Task: estimate the DFT (r2SCAN) result for BiRuLa<sub>2</sub>O<sub>6</sub> [R3].
Answer: density of states N(E) averaged over approximately E<sub>F</sub> ± 0.2 eV 0.432 states/eV per atom, spin polarization around the Fermi energy -99.99 % and maximum atom-resolved spin moment 0.824 μB

Task: estimate the DFT (PBEsol) result for Ti2SiGe [P2/m] (-3.6% uniaxial strain along [100], other dimensions held).
Answer: density of states N(E) averaged over approximately E<sub>F</sub> ± 0.2 eV 0.538 states/eV per atom, E<sub>strained</sub> − E<sub>unstrained</sub> 14.25 meV per atom and stress along the uniaxial loading direction (positive for tension) -8.638 GPa

Task: estimate the DFT (PBEsol) result for Ga<sub>2</sub>AsSb [Cm].
Answer: density of states N(E) averaged over approximately E<sub>F</sub> ± 0.2 eV 0.346 states/eV per atom

Q: What does DFT (PBE) give for Hf<sub>2</sub>TiMoSi<sub>4</sub> [Pm]?
A: The density of states N(E) averaged over approximately E<sub>F</sub> ± 0.2 eV is 0.542 states/eV per atom.

Q: What does DFT (PBE) give for GaAlNP [Pm]?
A: The density of states N(E) averaged over approximately E<sub>F</sub> ± 0.2 eV is 0.073 states/eV per atom.

Q: What does r2SCAN+rVV10 give for NbPtSe<sub>4</sub> [P2/m]?
A: The density of states N(E) averaged over approximately E<sub>F</sub> ± 0.2 eV is 0.559 states/eV per atom.

Task: estimate the r2SCAN+D3(BJ)+SOC result for Pt3S2Se4 [P-3m1] (remark: doubtful).
Answer: density of states N(E) averaged over approximately E<sub>F</sub> ± 0.2 eV 0.131 states/eV per atom

Task: estimate the DFT (PBE) result for Pt2Ga [P-62m].
Answer: density of states N(E) averaged over approximately E<sub>F</sub> ± 0.2 eV 0.479 states/eV per atom

Task: estimate the LDA (VWN) result for Ti3Pb [P63/mmc] (+3.6% biaxial strain in the (0001) plane).
Answer: density of states N(E) averaged over approximately E<sub>F</sub> ± 0.2 eV 1.339 states/eV per atom

Q: What does DFT (LDA) give for Zr<sub>2</sub>TiC [P6<sub>3</sub>/mmc] (-1.6% biaxial strain in the (0001) plane)?
A: The density of states N(E) averaged over approximately E<sub>F</sub> ± 0.2 eV is 0.634 states/eV per atom.

Q: What does PBEsol+D3(BJ) give for CsLiAu<sub>2</sub> [P4/mmm] (at 2 GPa) (remark: doubtful)?
A: The density of states N(E) averaged over approximately E<sub>F</sub> ± 0.2 eV is 0.123 states/eV per atom.

Task: estimate the DFT (PBEsol) result for TaSi<sub>2</sub>C<sub>3</sub> [P3m1] (+1% biaxial strain in the (0001) plane, other dimensions held).
Answer: density of states N(E) averaged over approximately E<sub>F</sub> ± 0.2 eV 0.384 states/eV per atom, E<sub>strained</sub> − E<sub>unstrained</sub> 3.685 meV per atom and ⟨σ<sub>∥</sub>⟩ (tension positive) 5.144 GPa

Q: What does DFT (PBE) give for Zn<sub>4</sub>Bi<sub>3</sub>Sb [P-6m2]?
A: The density of states N(E) averaged over approximately E<sub>F</sub> ± 0.2 eV is 0.376 states/eV per atom.

Task: estimate the DFT (PBEsol) result for HfWN<sub>2</sub> [P-6m2] (-2.4% biaxial strain in the (0001) plane).
Answer: density of states N(E) averaged over approximately E<sub>F</sub> ± 0.2 eV 0.198 states/eV per atom and average Fermi velocity 3.176 10⁵ m/s

Task: estimate the DFT (r2SCAN) result for AuAgPb3 [C2] (-1.5% uniaxial strain along [001]).
Answer: density of states N(E) averaged over approximately E<sub>F</sub> ± 0.2 eV 0.413 states/eV per atom, E<sub>strained</sub> − E<sub>unstrained</sub> 0.096 meV per atom and stress along the uniaxial loading direction (positive for tension) 0.065 GPa

Task: estimate the PBE+D3(BJ) result for Re2S2SeTe [P3m1].
Answer: density of states N(E) averaged over approximately E<sub>F</sub> ± 0.2 eV 0.731 states/eV per atom, spin polarization around the Fermi energy 12.60 % and maximum atom-resolved spin moment 0.427 μB

Q: What does DFT (LDA) give for PtNiSe<sub>2</sub> [R3m]?
A: The density of states N(E) averaged over approximately E<sub>F</sub> ± 0.2 eV is 0.546 states/eV per atom and the average Fermi velocity is 5.845 10⁵ m/s.

Task: estimate the r2SCAN+rVV10 result for TaReS2Te2 [P3m1] (+0.75% biaxial strain in the (0001) plane).
Answer: density of states N(E) averaged over approximately E<sub>F</sub> ± 0.2 eV 0.799 states/eV per atom

Task: estimate the DFT (PBEsol) result for Fe<sub>2</sub>PtNi [Cmmm] (-3% uniaxial strain along [001]).
Answer: density of states N(E) averaged over approximately E<sub>F</sub> ± 0.2 eV 0.633 states/eV per atom, average Fermi velocity 4.362 10⁵ m/s, spin polarization around the Fermi energy -44.88 % and maximum atom-resolved spin moment 2.773 μB

Task: estimate the DFT (PBEsol) result for MoZn<sub>3</sub> [Pm-3m].
Answer: density of states N(E) averaged over approximately E<sub>F</sub> ± 0.2 eV 0.253 states/eV per atom and average Fermi velocity 5.021 10⁵ m/s

Task: estimate the DFT (r2SCAN) result for HgZnGaAs<sub>2</sub> [P2/m].
Answer: density of states N(E) averaged over approximately E<sub>F</sub> ± 0.2 eV 0.335 states/eV per atom

Task: estimate the WC result for hcp yttrium [P6<sub>3</sub>/mmc] (at 8 GPa).
Answer: density of states N(E) averaged over approximately E<sub>F</sub> ± 0.2 eV 1.804 states/eV per atom and average Fermi velocity 2.692 10⁵ m/s

Q: What does PBE+D3(BJ) give for LuNbSe4 [P-6m2]?
A: The density of states N(E) averaged over approximately E<sub>F</sub> ± 0.2 eV is 1.067 states/eV per atom.

Task: estimate the DFT (r2SCAN) result for TaNbCN [P4/mmm].
Answer: density of states N(E) averaged over approximately E<sub>F</sub> ± 0.2 eV 0.393 states/eV per atom and average Fermi velocity 8.574 10⁵ m/s